formula; space group; case; functional; electronic density of states near the Fermi level (within about 0.4 eV) [states/eV per atom]
Pt3Au2Ag; Amm2; -; TPSS; 0.526
Ta2Co; I4/mcm; under -1% of biaxial strain in the (001) plane; PBE+SOC; 0.914
ordered Zr0.5Ti0.5Si2; P21/m; scandium at the zirconium position, 1/4 substitution; DFT-PBE; 0.251
TaWMoP3; P3m1; neutral tungsten-on-tantalum antisite defect, calculated in a cell of 24 atoms; WC; 0.415
molybdenum digermanide (MoGe2); Pnma; -; DFT-PBE; 0.152
Cu2Al3; P-3m1; tin at the aluminum position (11-fold site), doped with 16.7% tin; RPBE; 0.335
ThCu2H2; P6/mmm; neutral vacancy on the copper sublattice, calculated in a cell of 30 atoms; DFT-PBEsol; 0.452
2H-TaSe2; P63/mmc; neutral O interstitial, 24-atom cell; PBE+D3(BJ); 0.474